Computed values

free-standing Hf0.5Zr0.5O2 slab (parent phase: antipolar orthorhombic Pbca, orientation: (100), cation layers: 6), bare slab with cations ordered in alternating Hf and Zr planes, Miller indices for a 10.0 × 5.2 × 5.1 Å cell | one-shot HSE06 on r²SCAN+rVV10 orbitals and geometries (remark: not checked against measurements; the k-mesh can miss a band edge) | mean electron affinity χ of the two faces, referenced to the bulk conduction band minimum 2.89 eV
a free-standing (111) film of 5 cation layers cut from polar orthorhombic (Pca21) ZrO2, polar axis c, at -1.5% biaxial strain, bare | one-shot HSE06 on r²SCAN+rVV10 orbitals and geometries (remark: not checked against measurements; the k-mesh can miss a band edge) | EA (bulk band edge, positive polar face) 1.45 eV | electron affinity from the bulk CBM at the negative polar surface 3.42 eV
a free-standing (100) film of 8 cation layers cut from tetragonal (P42/nmc) HfO2, indexed on a 3.6 × 3.6 × 5.2 Å cell, with 2 × (O replaced by 2 F) on each face per 37 Å² cell | r²SCAN+rVV10 (remark: not checked against measurements; it may have no barrier to the lower form; only metastable; the k-mesh can miss a band edge) | mean electron affinity χ of the two faces, referenced to the bulk conduction band minimum 4.80 eV